{"formula": "rhombohedral Sn3Ni2", "sg": "R-3c", "xc": "r2SCAN", "computed band-gap energy (incl. SOC) [eV]": 0.00}
{"formula": "cubic SnPdTe", "sg": "P213", "xc": "HSE06", "computed band-gap energy (incl. SOC) [eV]": 0.00}
{"formula": "WRu2P", "sg": "P4/mmm", "xc": "r2SCAN", "computed band-gap energy (incl. SOC) [eV]": 0.00}
{"formula": "La7Y5Nb4O28", "sg": "Pm", "xc": "HSE06", "computed band-gap energy (incl. SOC) [eV]": 4.46}